[r2SCAN+rVV10] Si(100)-(2×1), with one H on each dimer atom, gain peak (mostly the antisymmetric deformation of CH3 bonded to C) in the infrared difference spectrum (after less before, reacting groups only, field normal to the surface, 20 cm-1 line width) of the step Si-H* + Hf(MeCp)2Me(OMe) → Si-Hf(MeCp)2(OMe)* + CH4, 1.2 nm² cell (remark: not checked against measurements; the product may have lower forms): IR intensity increase ΔI per cell, as one line of the same peak height = 9.0 km/mol